First-principles data

Formula; Space group; Functional; Volume [Å³ per atom]
monoclinic AlBN₂; Cm, monoclinic; LDA; 9